Simulation summary

At the r2SCAN on HSE06 geometries level, the complex formed by a carbon vacancy and a vanadium atom occupying a silicon lattice site in 4H-SiC (P6_3mc) (4H polytype, charge 0, spin 1/2, on the hexagonal site of C and the hexagonal site of Si, about Cs symmetry, nucleus: C with 4 Si at 1.87 to 1.89 Å, 3.46 Å from the atom with the most spin, mean of 2 alike) (remark: in a test radical the isotropic part was over 25% off the all-electron value) shows an isotropic ¹³C hyperfine coupling constant of -12.2 MHz and a ¹³C anisotropic hyperfine parameter b (A∥ = a + 2b) of -1.32 MHz.
At the DD-PBE0 on HSE06 geometries level, a vanadium substitutional in cubic diamond (C) (charge -1, spin 1, about Td symmetry, nucleus: C with 4 C at 1.49 to 1.56 Å, 2.57 Å from the atom with the most spin, mean of 12 alike) shows an isotropic ¹³C hyperfine coupling constant of 18.7 MHz, a ¹³C anisotropic hyperfine parameter b (A∥ = a + 2b) of 1.36 MHz and a spin-up minus spin-down electron count in the atom's Voronoi cell of 0.018 electrons.